amorphous InGaZnO4 (a-InGaZnO4), Ga atom (bonded to 4 O; 2.60 Å from the defect) at an O vacancy holding one H (charge +1; as H on metal; the missing O was bonded to 1 In, 1 Ga and 1 Zn; nearest metals Zn at 1.9 Å, Ga at 2.0 Å, In at 2.2 Å, Ga at 2.6 Å and Ga at 2.9 Å)
functional: LAK on r2SCAN geometries
remark: such values missed their lab check; a learned potential made the glass; the sign means little, as η is near 1
quadrupole coupling C_Q of ⁷¹Ga: -14.9 MHz

a-SiO2 (4.1 OH/nm²), band of the Si-O stretch of OH bonded to Si (mixed with the motion of the slab's own bonds; 4 modes per cell) at the reacting site before the step O-H* + Hf(NEtMe)4 → O-Hf(NEtMe)3* + HNEtMe, 1.5 nm² surface cell
functional: r2SCAN+rVV10
remark: not checked against measurements; one small patch, and a learned potential made the glass
infrared intensity (per cell, field normal to the surface): 270 km/mol